{"compound": "Li2BeCl4", "space_group": "I-42m", "method": "r2SCAN", "r2SCAN-calculated ε_inf": 2.44}
{"compound": "Sr2AsI", "space_group": "R-3m", "method": "r2SCAN", "mass per unit volume [g/cm3]": 4.33, "E_hull (compound itself excluded from the hull) [meV per atom]": -60, "E_coh per atom [eV/atom]": 3.63}
{"compound": "Sr3Ca5Ni", "space_group": "P3m1", "method": "PBE", "formation energy per atom [eV/atom]": -0.02}
{"compound": "Mg2Cr4SeS7", "space_group": "R3m", "method": "r2SCAN", "volume per atom [Å³ per atom]": 19.2}
{"compound": "AuHg2I", "space_group": "P6/mmm", "method": "r2SCAN", "mass per unit volume [g/cm3]": 9.53, "E_hull (compound itself excluded from the hull) [meV per atom]": 120, "E_coh per atom [eV/atom]": 1.45, "DOS at the Fermi level [per eV per atom]": 0.24}
{"compound": "Lu2TaO5(OH)", "space_group": "Pc", "method": "HSE06", "calculated band gap [eV]": 5.59}
{"compound": "Ba2CoN2", "space_group": "I4/mmm", "method": "PBE", "maximum local magnetic moment [Bohr magnetons]": 0.75, "magnetic polarization J [T]": 0.00, "absolute spin polarisation at the Fermi level [%]": 0.0, "energy of the lowest non-ferromagnetic order relative to the ferromagnetic state [meV per magnetic atom]": -0.5}
{"compound": "Sr2CrRuO6", "space_group": "Cmc21", "method": "r2SCAN+U", "magnetic moment per atom [μB/atom]": 0.00}
{"compound": "TlScO2", "space_group": "R-3m", "method": "r2SCAN", "formation energy per atom [eV/atom]": -2.55}
{"compound": "CsNbI3", "space_group": "P63/mmc", "method": "HSE06", "formation energy per atom [eV/atom]": -1.04}
{"compound": "ordered W0.5Mo0.5F3", "space_group": "P4/mmm", "system": "element: W", "method": "r2SCAN+U+V (U and V by linear response)", "highest r2SCAN+U+V on-site magnetic moment [Bohr magnetons]": 1.74}
{"compound": "PdGa", "space_group": "P213", "method": "r2SCAN", "mass per unit volume [g/cm3]": 9.92, "E_hull (compound itself excluded from the hull) [meV per atom]": -75, "E_coh per atom [eV/atom]": 4.13, "DOS at the Fermi level [per eV per atom]": 0.26}
{"compound": "Na2CrF4", "space_group": "P21/c", "method": "r2SCAN", "mass per unit volume [g/cm3]": 3.26, "E_hull (compound itself excluded from the hull) [meV per atom]": 86, "E_coh per atom [eV/atom]": 4.18}
{"compound": "La3Ni7B2", "space_group": "R-3m", "method": "r2SCAN", "mass per unit volume [g/cm3]": 8.31, "E_hull (compound itself excluded from the hull) [meV per atom]": 43, "E_coh per atom [eV/atom]": 5.09, "DOS at the Fermi level [per eV per atom]": 0.69}
{"compound": "CaCN2", "space_group": "R-3m", "method": "HSE06", "calculated minimum direct band gap [eV]": 5.59, "mass per unit volume [g/cm3]": 2.28, "E_hull (compound itself excluded from the hull) [meV per atom]": -430, "measured": "density 2.29 g/cm³ (hexagonal, 298 K)"}
{"compound": "HfNbSCl7", "space_group": "C2", "method": "r2SCAN+rVV10", "volume per atom [Å³ per atom]": 27.9}
{"compound": "BaSrBiS4", "space_group": "P-1", "method": "r2SCAN+rVV10", "magnetic moment per atom [μB/atom]": 0.00}
{"compound": "LaYN2", "space_group": "R-3m", "method": "r2SCAN", "volume per atom [Å³ per atom]": 16.6}
{"compound": "Lu2ZnHfO6", "space_group": "P21/c", "method": "r2SCANh", "magnetic moment per atom [μB/atom]": 0.00}
{"compound": "LiFePt2", "space_group": "P4/mmm", "method": "PBE", "maximum local magnetic moment [Bohr magnetons]": 3.17, "magnetic polarization J [T]": 0.00, "absolute spin polarisation at the Fermi level [%]": 0.0, "energy of the lowest non-ferromagnetic order relative to the ferromagnetic state [meV per magnetic atom]": -181}
{"compound": "Li2GeTeO6", "space_group": "R3", "method": "r2SCAN", "formation energy per atom [eV/atom]": -1.74}
{"compound": "YFe2P2", "space_group": "I4/mmm", "method": "r2SCAN", "mass per unit volume [g/cm3]": 6.27, "E_coh per atom [eV/atom]": 4.94, "DOS at the Fermi level [per eV per atom]": 0.36}
{"compound": "Ti2TcSi", "space_group": "Fm-3m", "method": "r2SCAN", "mass per unit volume [g/cm3]": 6.36, "E_hull (compound itself excluded from the hull) [meV per atom]": 209, "E_coh per atom [eV/atom]": 5.62, "DOS at the Fermi level [per eV per atom]": 0.90}
{"compound": "NaMnO(PO4)", "space_group": "C2/c", "method": "r2SCAN", "formation energy per atom [eV/atom]": -2.25}